Computed values

At the r2SCAN+rVV10 on r2SCAN geometries level, one impact of a neutral 50 eV Ar atom on F/Si(100) at a coverage of 13.5 atoms/nm² (starting from the clean p(2×2) buckled-dimer surface) (incident at 55° from the normal, on a line that passes 1.98 Å from F 1.0 Å above the top and 0.81 Å from F 0.9 Å above the top, slab at 0 K, at the moment of the greatest force on the projectile) (remark: not checked against measurements; one trajectory, not a mean) shows an E$_{pot}$ relative to the resting slab plus the isolated projectile of 13.24 eV.
At the PBEsol on r2SCAN geometries level, one impact of a neutral 50 eV Ar atom on β-Si$_3$N$_4$(0001) (6.0 NH$_2$, 6.0 NH per nm²) after NH$_2$ → Cl exchange at 6.0 per nm² (polar angle 0°, aim 0.1 Å from highest Si, trajectory clearing Cl at 1.7 Å above the top by 1.00 Å and Si at 0.1 Å below the top by 0.10 Å, T$_{slab}$ = 0 K, at F$_{max}$ on the projectile) (remark: not checked against measurements; one trajectory, not a mean) shows an E$_{pot}$ relative to the resting slab plus the isolated projectile of 15.25 eV.
According to HSE06 on r2SCAN geometries, one impact of a neutral 75 eV Ar atom on fluorinated monoclinic HfO2(-111), with 18.3 F per nm² (incident along the normal, aimed at a point 0.1 Å from the middle of the widest gap between the top atoms, on a line that passes 1.73 Å from F 1.0 Å above the top and 1.85 Å from F 0.3 Å above the top, slab at 0 K, at the moment of the greatest force on the projectile) (remark: not checked against measurements; one trajectory, not a mean) has an E$_{pot}$ relative to the resting slab plus the isolated projectile of 54.27 eV.
According to r2SCAN+rVV10 on r2SCAN geometries, one impact of a neutral 50 eV Ar atom on bare TiN(100) (incident along the normal, on a line that passes 1.08 Å from N at the top and 1.12 Å from Ti 0.2 Å below the top, slab at 0 K, at the moment of the greatest force on the projectile) (remark: not checked against measurements; one trajectory, not a mean) has an E$_{pot}$ relative to the resting slab plus the isolated projectile of 22.91 eV.
According to r²SCAN, one impact of a neutral 25 eV Ar atom on (101) face of α-cristobalite SiO$_2$, hydroxylated with 4.9 single silanols per nm², then loaded with 2.5 HF per nm² (polar angle 0°, aim 0.1 Å from highest Si, trajectory clearing F at 0.4 Å above the top by 0.65 Å and Si at 1.1 Å below the top by 0.10 Å, T$_{slab}$ = 0 K, at F$_{max}$ on the projectile) (remark: not checked against measurements; one trajectory, not a mean) has an E$_{pot}$ relative to the resting slab plus the isolated projectile of 8.17 eV.